DFT results

## Pt/InGaAs$_2$ (110) interface
r²SCAN with HSE06 band edges results
remark: this method failed a lab check: a barrier's change between two contacts on one III–V crystal; this method failed a lab check: a barrier's change between two nitrides or other such compounds on Si or Ge
electron barrier height: 0.102 eV
hole barrier height: 0.417 eV

## junction between Si$_{0.59375}$Ge$_{0.3125}$Sn$_{0.09375}$ and Si$_{0.53125}$Ge$_{0.46875}$ on a (001) Si$_{0.5}$Ge$_{0.5}$ substrate
HSE06 with spin–orbit coupling results
conduction band offset of Si$_{0.53125}$Ge$_{0.46875}$ with respect to Si$_{0.59375}$Ge$_{0.3125}$Sn$_{0.09375}$: 0.0154 eV
valence band offset of Si$_{0.59375}$Ge$_{0.3125}$Sn$_{0.09375}$ with respect to Si$_{0.53125}$Ge$_{0.46875}$: 0.132 eV
calculated band gap of Si$_{0.59375}$Ge$_{0.3125}$Sn$_{0.09375}$: 0.808 eV
calculated band gap of Si$_{0.53125}$Ge$_{0.46875}$: 0.955 eV

## tetragonal Ca$_4$As$_2$O (001) on cubic BaZrO$_3$ (100)
r²SCAN+rVV10 with HSE06 band edges results
valence band offset of Ca$_4$As$_2$O with respect to BaZrO$_3$: 3.47 eV
conduction band offset of Ca$_4$As$_2$O with respect to BaZrO$_3$: 0.646 eV

## junction between β-Al$_{0.75}$In$_{0.5}$Ga$_{0.75}$O$_3$ and β-Ga$_2$O$_3$ on a (010) β-Al$_{0.5}$Ga$_{1.5}$O$_3$ substrate
a dielectric-dependent hybrid with spin–orbit coupling results
conduction band offset of β-Ga$_2$O$_3$ with respect to β-Al$_{0.75}$In$_{0.5}$Ga$_{0.75}$O$_3$: 0.104 eV
calculated band gap of β-Al$_{0.75}$In$_{0.5}$Ga$_{0.75}$O$_3$: 4.94 eV
calculated band gap of β-Ga$_2$O$_3$: 5.16 eV

## tetragonal Th$_2$N$_2$Te (101) on rhombohedral Tl$_2$O (0001)
r²SCAN+rVV10 with HSE06 band edges results
valence band offset of Th$_2$N$_2$Te with respect to Tl$_2$O: 1.25 eV
conduction band offset of Th$_2$N$_2$Te with respect to Tl$_2$O: 2.34 eV

## hexagonal Co (10-10)/tetragonal PrOI (001) interface
r²SCAN+rVV10 results
remark: this method failed a lab check: work of separation
work of interfacial separation: 0.501 J m-2

## defect chalcopyrite ZnIn$_2$Te$_4$ (100) on SnSe (010) [Cmcm]
r²SCAN+rVV10 with HSE06 band edges results
valence band offset of ZnIn$_2$Te$_4$ with respect to SnSe: -1.38 eV
conduction band offset of ZnIn$_2$Te$_4$ with respect to SnSe: -0.421 eV

## Fm-3m Li2O(111) on P63/mmc LiNbO2(0001)
r²SCAN+rVV10 results
work of interfacial separation: 1.42 J m-2
shortest distance across the interface: 1.86 Å
interface dipole potential step ΔV: 0.996 eV

## Fm-3m Au(111) on F-43m CdSe(110)
r²SCAN+rVV10 with HSE06 band edges results
remark: this method failed a lab check: a barrier's change between two metals on one substrate
electron barrier height: 0.225 eV
hole barrier height: 1.16 eV
experiment: Au on CdSe: Schottky barrier for electrons 0.49 eV (298 K, vacuum-cleaved surface, photoresponse)

## Pm-3m NdCd(110) on Fm-3m Cu(111), fit 2
r²SCAN+rVV10 results
work of interfacial separation: 2.60 J m-2
shortest distance across the interface: 2.59 Å
junction contact potential: -1.38 eV

## hexagonal Sc$_2$O$_2$S (0001) on antifluorite Be$_2$C (111)
r²SCAN+rVV10 with HSE06 band edges results
valence band offset of Sc$_2$O$_2$S with respect to Be$_2$C: -2.54 eV
conduction band offset of Sc$_2$O$_2$S with respect to Be$_2$C: -1.20 eV

## Hf4N3 in R-3m
r2SCAN meta-GGA results
incompressibility: 236 GPa

## junction between Hg$_{0.3125}$Cd$_{0.6875}$Se and Hg$_{0.6875}$Cd$_{0.3125}$Se on a (001) Zn$_{0.25}$Cd$_{0.75}$Se substrate
HSE06 with spin–orbit coupling results
conduction band offset of Hg$_{0.6875}$Cd$_{0.3125}$Se with respect to Hg$_{0.3125}$Cd$_{0.6875}$Se: -0.425 eV
valence band offset of Hg$_{0.3125}$Cd$_{0.6875}$Se with respect to Hg$_{0.6875}$Cd$_{0.3125}$Se: -0.197 eV
calculated band gap of Hg$_{0.3125}$Cd$_{0.6875}$Se: 0.769 eV
calculated band gap of Hg$_{0.6875}$Cd$_{0.3125}$Se: 0.147 eV

## tetragonal TiAl (001)/trirutile Bi$_2$MgO$_6$ (100) contact, lattice match 3
r²SCAN+rVV10 with HSE06 band edges results
remark: this method failed a lab check: a barrier's change between two metals on one substrate
electron barrier height: -1.21 eV
hole barrier height: 2.28 eV

## 2D heterostructure Mo$_{0.75}$W$_{0.25}$Se$_2$/WSSe
r²SCAN+rVV10 results
areal binding energy: 17.6 meV Å⁻²
separation between the two sheets: 3.54 Å
potential step due to the interface dipole: 0.0422 eV

## Cmcm ZrSi2(001) on R-3c PrAlO3(10-14)
r²SCAN+rVV10 with HSE06 band edges results
remark: this method failed a lab check: a barrier's change between two metals on one substrate; 4f levels left out
electron barrier height: 1.31 eV
hole barrier height: 4.13 eV

## Pnma Sb2Se3(100) on P-4m2 AlInP2(100) [zincblende (110)]
r²SCAN+rVV10 results
work of interfacial separation: 0.465 J m-2
shortest distance across the interface: 2.52 Å
interface dipole potential step ΔV: -0.741 eV

## Im-3m Fe(100) on Pm-3m TbMg(100)
r²SCAN+rVV10 results
work of interfacial separation: 2.56 J m-2
shortest distance across the interface: 2.51 Å
junction contact potential: 0.938 eV

## Cr (110)–baddeleyite-type HfO$_2$ (−111) interface
r²SCAN+rVV10 with HSE06 band edges results
electron barrier height: 1.52 eV

## junction between In$_{0.8125}$Ga$_{0.1875}$As$_{0.625}$P$_{0.375}$ and In$_{0.6875}$Ga$_{0.3125}$As$_{0.5}$P$_{0.5}$ on a (001) InP substrate
HSE06 with spin–orbit coupling results
conduction band offset of In$_{0.6875}$Ga$_{0.3125}$As$_{0.5}$P$_{0.5}$ with respect to In$_{0.8125}$Ga$_{0.1875}$As$_{0.625}$P$_{0.375}$: 0.0830 eV
valence band offset of In$_{0.8125}$Ga$_{0.1875}$As$_{0.625}$P$_{0.375}$ with respect to In$_{0.6875}$Ga$_{0.3125}$As$_{0.5}$P$_{0.5}$: 0.0665 eV
calculated band gap of In$_{0.8125}$Ga$_{0.1875}$As$_{0.625}$P$_{0.375}$: 0.796 eV
calculated band gap of In$_{0.6875}$Ga$_{0.3125}$As$_{0.5}$P$_{0.5}$: 0.945 eV

## CaPt on amorphous HfO2
r2SCAN meta-GGA results
remark: a learned potential made the glass; this method failed a lab check: effective work function on HfO₂
effective work function (EWF): 3.27 eV

## orthorhombic LaFeO$_3$ (100) on tetragonal CdZnTe$_2$ (100) [zincblende (110)]
r²SCAN+rVV10 with HSE06 band edges results
valence band offset of LaFeO$_3$ with respect to CdZnTe$_2$: -1.93 eV
conduction band offset of LaFeO$_3$ with respect to CdZnTe$_2$: 0.201 eV

## cubic PbS (110)/cubic antiperovskite Ca$_3$PN (110) interface, lattice match 2
r²SCAN+rVV10 results
work of interfacial separation: 1.36 J m-2
shortest distance across the interface: 2.24 Å
interface dipole potential step ΔV: 1.79 eV

## Fm-3m NaCl(100) on F-43m InSb(110)
r²SCAN+rVV10 results
work of interfacial separation: 0.165 J m-2
shortest distance across the interface: 3.33 Å
interface dipole potential step ΔV: -0.0448 eV